Simulation summary

NaY(BH4)4 (C222_1, orthorhombic) by r2SCAN shifted to the HSE06 gap -> static refractive index n(0) 1.55, clamped-ion dielectric permittivity ε(∞) 2.41, refractive index at a wavelength of 589 nm 1.57, long-wavelength birefringence 0.002, optical birefringence at 589 nm 0.002, Abbe number Vd 42
TlNiAlF6 (P312, trigonal) by r2SCAN+U -> mean Bader basin volume V_Bader of Tl 31.9 Å³, mean Bader basin volume V_Bader of Ni 9.1 Å³, mean Bader basin volume V_Bader of Al 3.0 Å³, mean Bader basin volume V_Bader of F 14.8 Å³